formula	space group	case	functional	remark	result
free-standing β-Ga2O3 (-201) slab (C2/m phase) with 6 cation layers	-	indexed on a 12.2 × 3.0 × 5.8 Å cell, at -2% biaxial strain, bare	r²SCAN+rVV10	not checked against measurements	CN_eff (cation layer 1 from the surface, two-face average) 4.6; CN_eff (cation layer 2 from the surface, two-face average) 4.8; CN_eff (cation layer 3 from the surface, two-face average) 4.9
the reaction Cu(hfac)* + O* → Cu(CF3C(O)CC(CF3)O)* + OH* on Cu(111)	-	hfac: hexafluoroacetylacetonate	r²SCAN+rVV10//rev-vdW-DF2	this method puts whole depositions too far uphill	reaction energy at infinite separation of the adsorbed species 0.03 eV
Si (elemental silicon)	Fd-3m	N on Si's site at the Lomer edge dislocation, Burgers vector 1/2⟨110⟩, line along ⟨110⟩, glide plane (001), core structure: 5/7 ring, one defect per 15.4 Å of line	r²SCAN	the crystal between the cell's cores is strongly sheared	shortest interatomic distance from N in the bulk crystal (charge state 0) 1.84 Å; Löwdin partial charge of N in the bulk for the 0 charge state -0.86 e; Hirshfeld magnetic moment of N in the bulk in charge state 0 0.07 Bohr magnetons; defect-induced volume change upon relaxation in the bulk, charge 0 -18.7 Å^3
gaseous Hf(OMe)3(SMe)	-	name: (methanethiolato)trimethoxohafnium	binary-encounter-Bethe (BEB) theory on Hartree-Fock orbitals with an ωB97M-V threshold	not checked against measurements; Hartree-Fock's electronic state may differ from DFT's	maximum total ionisation cross section by electron impact 23.1 Å²; electron energy at the peak of the ionisation cross section 78 eV
amorphous multicomponent oxide with In, Ga and Zn cations in a mole ratio of 1:1:2	-	In atom (neighbours O at 2.12, 2.14, 2.22, 2.28 and 2.32 Å; nearest metal Zn at 2.93 Å; 2.12 Å from the defect) with the most spin in its sphere at an O vacancy (charge +1; the missing O was bonded to 2 In and 2 Zn; nearest metals Zn at 2.0 Å, In at 2.1 Å, In at 2.3 Å, Zn at 2.5 Å and In at 3.2 Å)	LAK on r²SCAN geometries	not checked against measurements; a learned potential made the glass; the isotropic part lacks core polarization; this form is never the stable one in HSE06	isotropic part of the ¹¹⁵In hyperfine tensor 1645 MHz; A_min(¹¹⁵In) (hyperfine principal value of smallest magnitude) 1596 MHz; A_mid(¹¹⁵In) (hyperfine principal value of intermediate magnitude) 1598 MHz; ¹¹⁵In hyperfine coupling tensor principal component (largest in magnitude) 1741 MHz
gas-phase ion-pair formation e⁻ + AsH2(OEt) → AsH2⁻ + OEt⁺ (rearranged) + e⁻	-	-	B2GP-PLYP-D3(BJ)//ωB97X-D3(BJ)	not checked against measurements	thermochemical threshold at 0 K 8.01 eV
orthorhombic germanium monoselenide	-	hydrogen on the selenium site (H(Se))	r²SCAN+rVV10	-	hydrogen Bader net charge at a total defect charge of +1 -0.37 e; hydrogen Bader net charge at a total defect charge of -1 -0.37 e
CH3CH2C(a) → CH3CHC(a) + H(a) on the Al-terminated (001) face of θ-CuAl2	-	-	harmonic transition-state theory on r²SCAN+rVV10//rev-vdW-DF2	the same calculation in rev-vdW-DF2 missed its lab check on barriers; the surface itself rearranges	log₁₀ of the forward rate constant kf (s⁻¹) at 200 °C 1.5; log₁₀ of the forward rate constant kf (s⁻¹) at 300 °C 3.5; log₁₀ of the forward rate constant kf (s⁻¹) at 400 °C 5.0; lg(k_rev/s⁻¹) at 300 °C, site-normalised, unit coverages 7.6
Ti substituted at the W position in non-crystalline W4N	-	mean over sites	r²SCAN	not checked against measurements; a learned potential made the glass	formation energy of the substitutional atom, bulk Ti and W references -0.95 eV
Li2AgAl	F-43m	r2SCAN structure	LAK + Boltzmann transport with a constant mean free path	the same calculation in r2SCAN missed its lab check	low-field ordinary Hall constant at 295 K (positive if hole-like) 0.624 ×10⁻¹⁰ m³/C
0.25 ML O(hcp)/Ru(0001)-(2×2)	-	O atom (bonded to C, and to Ru of the surface; one of 3 alike) of intact adsorbed tricarbonyl(1,3-cyclohexadiene)ruthenium, coverage 0.99 per nm²	PBEsol ΔSCF on r²SCAN+rVV10 geometries	not checked against measurements	core-level O 1s binding-energy shift (relative to O bonded to C in gaseous Ru(chd)(CO)3, after adding the adsorbate-free surface's work function) -2.66 eV
gas-phase reaction SiH3(NiPr2) → SiH4 + iPrN=CMe2	-	-	r²SCAN-D4//PBE0-D3(BJ)	not checked against measurements	single-step enthalpy barrier at 298 K 269.6 kJ mol⁻¹
bare, unpassivated (001) surface of the C54 polymorph of TiSi2	-	surface Ti atom (bonded to H and 8 Si, and to C and Ru of the adsorbate; level with the adsorbate-free surface's top heavy atom; one of 2 alike) beside intact adsorbed RuCp2, coverage 0.64 per nm²	PBEsol ΔSCF on r²SCAN+rVV10 geometries	its lab check passed, but had no case like this; the thin slab distorts; the surface is metastable, as it has a lower form; partly dissociated, with a bond stretched by over 18%; its calibration, in a metal, may not carry over	Ti 2p3/2 binding energy (referenced to the Fermi level, calibrated to one measured line) 453.86 eV
Sb interstitial in hydrogenated amorphous silicon carbonitride (a-SiCN:H, 39 at.% H)	-	charge +1, Fermi level at mid-gap, mean over cells' lowest sites	DD-PBE0 on r²SCAN geometries	not checked against measurements; the glass is a bond-switching model; the glass settled further in some cells	dissolution energy with respect to a free Sb atom -0.26 eV
Rh + W system (two neutral atoms in free space)	-	lowest electronic state found, head-on collision, by centre-of-mass energy	scalar-relativistic MP2	not checked against measurements; lacks spin-orbit coupling, which matters here	minimum approach distance at an energy of 30 eV 1.362 Å; minimum approach distance at an energy of 100 eV 1.154 Å
monoclinic zirconium oxide	P2_1/c	tellurium on the oxygen site (Te(O)), on the O site with 4 Zr neighbours at a mean 2.21 Å, net spin 1 μB at charge +5 and 0 μB at charge +4, in a metastable form at charge +4	r²SCAN	it has rearranged away from the named sites; one charge is never the lowest (negative U); an unsure charge correction; such energies were too low in their lab check	vertical emission energy for recombination of a conduction band electron with the defect in charge state +5 2.63 eV